formula & space group & case & theory & result \\
\hline
TlCuZn2As2S6 & I-42m & - & DFT-HSE06 & computed E_g^dir 2.21 eV \\
LiHfIrSi & F-43m & temperature: 300 & Boltzmann equation in PET-MAD, on a structure that the potential relaxed and DFT didn't & average κ_L at 300 K (MLIP, BTE) 4.98 W/m-K; largest principal value of the lattice thermal conductivity tensor at 300 K (machine learning interatomic potential, phonon BTE) 4.98 W/m-K; κ_L along the lowest-κ direction at 300 K (MLIP, BTE) 4.98 W/m-K; κ_ph anisotropy ratio (max/min, 300 K, MLFF + BTE) 1.00; average lattice thermal conductivity without isotope scattering at 300 K from the Boltzmann transport equation with a machine-learned interatomic potential 5.02 W/m-K; avg. phonon linewidth/frequency (300 K, BTE, ML potential) 1.45 % \\
Mo-Tc compound Mo2Tc & I4/mmm & (114) slab & r²SCAN+rVV10 & specific surface energy 3.43 J/m² \\
ordered Mg0.375Cd0.625Sb & P1 & - & r²SCAN+rVV10 & mass per unit volume 5.84 g/cm3; ΔE vs. competing phases 23 meV atom⁻¹; atomization energy per atom 2.34 eV atom⁻¹ \\